Calculated properties

According to transition-state theory on ωB97M-V//r²SCAN+rVV10, the reaction Cl* + H* → HCl(g) (recombinative desorption) with one atom from each of two neighbouring top atoms that aren't dimerised (GeH-Cl and GeH-H) on 2×1-reconstructed Si(001), otherwise H-terminated (periodic surface cell, 2.36 nm²) (remark: r2SCAN+rVV10 missed its lab check on barriers; a higher saddle may lie on the way; a lower path may exist; the surface rearranged as it relaxed) has a log10[k(400 °C)/s⁻¹] of -1.1, a log10[k(600 °C)/s⁻¹] of 2.1, a log10[k(800 °C)/s⁻¹] of 4.2 and a log10[k(1000 °C)/s⁻¹] of 5.6.
At the transition-state theory on ωB97M-V//r²SCAN+rVV10 with a CCSD(T) cluster correction level, the etch step (*O)2SiF2 + HF(g) + HF(g) → (*O)SiF3 + *OH + HF(g) (HF breaking the Si-O back bond, with a second HF as the proton's relay; once the site has reacted with 1 HF) on amorphous SiO$_{2}$ with an OH coverage of 4.1 nm⁻² (reactant-state bonds at one Si centre: r(Si–F) = 1.57/1.57 Å, r(Si–O) = 1.61/1.61 Å, cell area = 1.45 nm²) (remark: r2SCAN+rVV10 missed its lab check on barriers; one patch of a glass that a learned potential made; one site of one small amorphous model; the surface is metastable, as it has a lower form) shows a common logarithm of the elementary-step rate constant in s⁻¹ at 25 °C, referenced to the adsorbed state of -12.3, a common logarithm of the elementary-step rate constant in s⁻¹ at 250 °C, referenced to the adsorbed state of -2.1 and a common logarithm of the elementary-step rate constant in s⁻¹ at 600 °C, referenced to the adsorbed state of 3.3.